Formula & Case & Method & Remark & Reaction energy for uptake of the ligand [eV] \\
\hline
(01-12) face of α-AlF3 after addition of one AlF3 formula unit & reaction AlBr2* + F* + HBr(g) → AlBr3* + HF(g) at the added Al atom (originally bonded to 5 F), surface area of 1.92 nm² per cell & HSE06-D3(BJ)//r²SCAN+rVV10 & not checked against measurements; a state may be metastable & 0.31 \\
glassy GaF3 & reaction Ga(CH3)2* + F* + CH4(g) → Ga(CH3)3* + HF(g) at a top Ga atom (originally bonded to 5 F), surface area of 1.39 nm² per cell & HSE06-D3(BJ)//r²SCAN+rVV10 & not checked against measurements; a state may be metastable; one site of one small amorphous model & 1.45 \\
amorphous SiO2 with 1.4 free OH per nm² & reaction Si* + Hdmae(g) → Si(dmae)* + H* (on O) (dmae = 2-dimethylaminoethoxide) at a top Si atom (originally bonded to 4 O), 1.45 nm² cell & rev-vdW-DF2//r²SCAN+rVV10 & not checked against measurements; one patch of a glass that a learned potential made; the site is in a strained three-membered ring; the surface is metastable, as it has a lower form & -2.77 \\
LaF3 surface with (0001) orientation & reaction LaBr2* + F* + SiBr4(g) → LaBr3* + SiFBr3(g) at a top La atom (originally bonded to 9 F), surface area of 1.33 nm² per cell & ωB97M-V//r²SCAN+rVV10 & not checked against measurements & -0.76 \\
fluorinated (0001)-oriented alpha-phase Al2O3, fluorine areal density 10.2×10¹⁴ cm⁻² & reaction Al* + F* + HI(g) → AlI* + HF(g) at a top Al atom (originally bonded to 3 F and 3 O), with surface reconstruction, 1.37 nm² surface cell & r²SCAN+rVV10 & not checked against measurements; the starting site has a lower form; the surface has many rebuilt forms, and lower ones may exist & 0.27 \\
CoCl2(10-14) & reaction Co* + Cl* + Hhfac(g) → Co(hfac)* + HCl(g) at a top Co atom (originally bonded to 5 Cl), 1.49 nm² cell & ωB97M-V//r²SCAN+rVV10 & not checked against measurements & 0.32 \\
bare bixbyite In2O3(111) & reaction InCl3(N2H4)* + N2H4(g) → InCl3(N2H4)2* at a top In atom (originally bonded to 5 O), 1.78 nm² cell & ωB97M-V//r²SCAN+rVV10 & not checked against measurements; a state may be metastable & -1.29 \\
clean Y2O3(111) slab with the bixbyite structure & reaction Y* + Hacac(g) → Y(acac)* + H* (on O) at a top Y atom (originally bonded to 5 O), surface area of 1.94 nm² per cell & ωB97M-V//r²SCAN+rVV10 & not checked against measurements; a state may be metastable & -3.45 \\
MnCl2 surface with (10-14) orientation & reaction Mn* + Cl* + Hhfac(g) → Mn(hfac)* + HCl(g) at a top Mn atom (originally bonded to 5 Cl), surface area of 1.58 nm² per cell & rev-vdW-DF2//r²SCAN+rVV10 & not checked against measurements & 0.38 \\
Ir(111) with an adatom & reaction Ir(acac)2* + Hacac(g) → Ir(acac)3* + 0.5 H2(g) at the added Ir atom (originally bonded to 3 Ir), 1.59 nm² cell & r²SCAN+rVV10 & not checked against measurements; a state may be metastable & -1.28 \\
HfF4 surface with (100) orientation & reaction Hf(NMe2)* + F* + HNMe2(g) → Hf(NMe2)2* + HF(g) at a top Hf atom (originally bonded to 6 F), surface area of 1.52 nm² per cell & RPBE//r²SCAN+rVV10 & not checked against measurements; a state may be metastable & 1.77 \\
δ-phase ZnCl2(100) & reaction Zn* + pyridine(g) → Zn(py)* (py = pyridine) at a top Zn atom (originally bonded to 4 Cl), surface area of 1.82 nm² per cell & ωB97M-V//r²SCAN+rVV10 & not checked against measurements & -0.90 \\
YF3 surface with (010) orientation & reaction Y(acac)2* + F* + Hacac(g) → Y(acac)3* + HF(g) at a top Y atom (originally bonded to 8 F), surface area of 1.66 nm² per cell & r²SCAN+rVV10 & not checked against measurements; a state may be metastable & 0.43 \\
La2O3(0001) (hexagonal, bare surface) & reaction La* + Hhfac(g) → La(hfac)* + H* (on O) at a top La atom (originally bonded to 6 O), surface area of 1.20 nm² per cell & ωB97M-V//r²SCAN+rVV10 & not checked against measurements & -2.45 \\
bare (10-10) face of hexagonal wurtzite ZnO & reaction ZnCl2* + NH3(g) → ZnCl2(NH3)* at a top Zn atom (originally bonded to 3 O), surface area of 1.34 nm² per cell & RPBE//r²SCAN+rVV10 & not checked against measurements; a state may be metastable & -0.97 \\
fluorinated monoclinic HfO2(-111), with 18.3 F per nm² & reaction Hf* + F* + HCl(g) → HfCl* + HF(g) at a top Hf atom (originally bonded to already come out onto the surface, 6.3 Å from its site, and has 6 F), in a rebuilt form of the surface, 1.31 nm² cell & rev-vdW-DF2//r²SCAN+rVV10 & not checked against measurements; the surface has many rebuilt forms, and lower ones may exist; the surface is metastable, as it has a lower form & 0.25 \\
HfF4 surface with (100) orientation & reaction Hf* + F* + HI(g) → HfI* + HF(g) at a top Hf atom (originally bonded to 6 F), surface area of 1.52 nm² per cell & HSE06-D3(BJ)//r²SCAN+rVV10 & not checked against measurements & 0.22 \\
ScF3(100) slab at its fivefold-coordinated site & reaction Sc* + F* + Si(CH3)3(OCH3)(g) → Sc(OCH3)* + SiF(CH3)3(g) at a top Sc atom (originally bonded to 5 F), surface area of 1.62 nm² per cell & r²SCAN+rVV10 & not checked against measurements & -0.23 \\
unpassivated NiO(100) surface & reaction Ni* + Hhfac(g) → Ni(hfac)* + H* (on O) at a top Ni atom (originally bonded to 5 O), surface area of 1.38 nm² per cell & RPBE//r²SCAN+rVV10 & not checked against measurements & 0.65 \\
F-terminated β-Ga2O3(010) (11.6 F/nm²) & reaction Ga* + NH3(g) → Ga(NH3)* at a top Ga atom (originally bonded to 3 F and 2 O), surface area of 1.37 nm² per cell & rev-vdW-DF2//r²SCAN+rVV10 & not checked against measurements; the surface is metastable, as it has a lower form & -1.98 \\
LiF surface with (100) orientation & reaction Li* + F* + Hacac(g) → Li(acac)* + HF(g) at a top Li atom (originally bonded to 5 F), surface area of 1.18 nm² per cell & ωB97M-V//r²SCAN+rVV10 & not checked against measurements & 0.94 \\
pristine monoclinic HfO2(-111) & reaction Hf(acac)3* + Hacac(g) → Hf(acac)4* + H* (on O) at a top Hf atom (originally bonded to 6 O), surface area of 1.31 nm² per cell & rev-vdW-DF2//r²SCAN+rVV10 & not checked against measurements; a state may be metastable; crowded by its periodic images & -0.50 \\
(100)-oriented β-ZrF4 surface & reaction Zr* + F* + HCl(g) → ZrCl* + HF(g) at a top Zr atom (originally bonded to 6 F), surface area of 1.54 nm² per cell & HSE06-D3(BJ)//r²SCAN+rVV10 & not checked against measurements & 0.18 \\
Ru(0001) with an adatom & reaction Ru(CO)2* + CO(g) → Ru(CO)3* at the added Ru atom (originally bonded to 3 Ru), 1.57 nm² cell & r²SCAN+rVV10 & not checked against measurements; a state may be metastable; its electronic state is in doubt & -2.11 \\
ZnF2 surface with (110) orientation & reaction Zn* + F* + Si(CH3)3(OCH3)(g) → Zn(OCH3)* + SiF(CH3)3(g) at a top Zn atom (originally bonded to 5 F), surface area of 1.65 nm² per cell & RPBE//r²SCAN+rVV10 & not checked against measurements & -0.33 \\
SnF4 surface with (001) orientation & reaction Sn* + F* + SiH4(g) → SnH* + SiH3F(g) at a top Sn atom (originally bonded to 6 F), surface area of 1.65 nm² per cell & r²SCAN+rVV10 & not checked against measurements; a state may be metastable & -0.96 \\
InF3 surface with (01-12) orientation & reaction In* + F* + Hacac(g) → In(acac)* + HF(g) at a top In atom (originally bonded to 6 F), surface area of 1.17 nm² per cell & r²SCAN+rVV10 & not checked against measurements & -0.41 \\